Calculations on BAs [F-43m, No. 216] (shear plane (110), shear direction [1-10], remaining stresses zero) with r2SCAN meta-GGA (remark: on a k-mesh that may miss the band edges) yield a calculated bandgap under a shear strain of 38.5% of 0.00 eV, a calculated bandgap under a shear strain of 42% of 0.00 eV, a calculated bandgap under a shear strain of 45.5% of 0.00 eV and a calculated bandgap under a shear strain of 49% of 0.00 eV.
With RPBE//rev-vdW-DF2, we obtain for the surface reaction N2O_ads → NO_ads + N_ads on Ru(0001) with 5.9 × 10¹⁴ cm⁻² of preadsorbed CH3 (simulation cell of 1.02 nm² in the surface plane) (remark: not checked against measurements) a ΔE_rxn (species adsorbed separately) of -2.00 eV.
Calculations on the gas-phase dissociative ionization e⁻ + AlMe2(hmds) → AlMe2 + hmds⁺ (rearranged) + 2 e⁻ (hmds: bis(trimethylsilyl)amido) with B2GP-PLYP-D3(BJ)//ωB97X-D3(BJ) (remark: not checked against measurements) yield a 0 K thermochemical threshold energy of 10.48 eV.
With DD-PBE0 on HSE06 geometries, we obtain for C replacing B paired with a vacant B site (CB–VB) in hexagonal BN (at the measured lattice, charge 0, spin 1, about Cs symmetry, nucleus: N with 3 B at 1.44 to 1.46 Å, 2.39 Å from the atom with the most spin) (remark: not fully relaxed) an isotropic hyperfine parameter A_iso of ¹⁴N of 6.80 MHz, a ¹⁴N anisotropic hyperfine constant b (A∥ = a + 2b) of 1.26 MHz and a spin density integrated over the atom's Voronoi cell of 0.039 electrons.